Computed values

Task: estimate the DFT (PBEsol) result for the band of the rock of CH3 bonded to Si (the highest in wavenumber of 3 such; 2 modes per cell) at the reacting site after the step O-H* + O-SiMe2(NMe2)* → (O)2SiMe2* + HNMe2 (earlier: SiMe2(NMe2)2 binds at O-H and loses NMe2 as HNMe2) on a-SiO₂ (4.1 OH/nm²) (lateral cell size 1.5 nm²) (remark: such values missed their lab check in r2SCAN+rVV10; one small patch, and a learned potential made the glass; the product may have lower forms).
Answer: intensity-weighted harmonic frequency ΣI_iω_i/ΣI_i 849 cm⁻¹

Task: estimate the r2SCAN+rVV10 result for the band of the wag of BH2 bonded to two Ge (one mode per cell) at the reacting site after the step BH3(g) + H* → BH2* + H2(g) (at a surface Ge atom next to Ge) on H/Si(001)-(2×1) (lateral cell size 2.4 nm²) (remark: the product may have lower forms).
Answer: band position (harmonic approximation) 774 cm⁻¹ and harmonic frequency with H replaced by D 619 cm⁻¹